First-principles data

amorphous form of InGaZnO4, O atom (bonded to 1 In, 2 Ga and 1 Zn; 2.64 Å from the defect) at interstitial H (charge -1; as H on metal; nearest metals Ga at 1.7 Å, Zn at 1.8 Å, Ga at 2.9 Å, Zn at 2.9 Å and Ga at 3.2 Å) | DFT-r2SCAN (remark: not checked against measurements; a learned potential made the glass; usually not the lowest form at this charge; without the cell's charged background, about 0.2 eV higher per unit of positive charge; with the core hole its sign may differ) | initial-state chemical shift of the O 1s binding energy from its mean in the defect-free film 0.00 eV | initial-state contribution to the O 1s binding energy shift, referenced to the same atom with no defect present -0.18 eV